First-principles data

We ran r²SCAN molecular dynamics on one impact of a neutral 5 eV O atom on amorphous SiO2 bearing F, in a rearranged configuration (incident along the normal, aimed at a point 0.1 Å from the highest Si atom, on a line that passes 0.89 Å from F 0.8 Å above the top and 0.10 Å from Si 0.4 Å below the top, slab at 0 K, depths below the host's highest atom, negative above it) (remark: the total energy wasn't well conserved; one trajectory, not a mean; a learned potential made the glass) and found that its E_kin of the slab at 1.2 fs is 0.00 eV, its E_kin of the slab at 9.3 fs is 0.00 eV, its E_kin of the slab at 17.7 fs is 0.08 eV, its E_kin of the slab at 21.9 fs is 0.52 eV, its E_kin of the slab at 30.7 fs is 1.48 eV and its E_kin of the slab at 45 fs is 1.77 eV.
We ran DFT-r2SCAN on Pt_Al in sapphire (Al2O3) (net spin 1 μB at charge +2 and 0 μB at charge +1) (remark: one charge would lose its carrier to a band; this method missed its lab check) and found that its ε(+2/+1) − E_v is -0.26 eV and its E_c − ε(+2/+1) is 7.42 eV.
When the reaction Co(tmeda)Cl2* → Co(tmeda)Cl* + Cl* on Si-terminated CoSi2(111) precovered with 6.1 I per nm² (1.49 nm² cell, tmeda: tetramethylethylenediamine) is calculated with optB88-vdW//rev-vdW-DF2 (remark: the same calculation in rev-vdW-DF2 missed its lab check on clean surfaces' barriers; an adsorbed state may be short-lived; the layer rearranges into a higher form than its reference, and a lower one may exist; the search may have missed a lower arrangement of the layer; no saddle, and the path may rise further), the peak energy of the proposed reaction pathway with respect to the adsorbed reactant is 0.86 eV.
When a nearest-neighbor Al_Sn–Al_Sn pair in rutile SnO2 (charge -1, spin 1/2, about Cs symmetry, nucleus: Sn with 6 O at 2.05 to 2.11 Å, 3.55 Å from the atom with the most spin) is calculated with DFT-HSE06 (remark: the isotropic part lacks core polarization), the tin-119 hyperfine tensor eigenvalue with the smallest absolute value is 11.7 MHz, the A(¹¹⁹Sn) principal value (middle in magnitude) is 13.2 MHz and the largest-magnitude ¹¹⁹Sn A-tensor principal component is 13.5 MHz.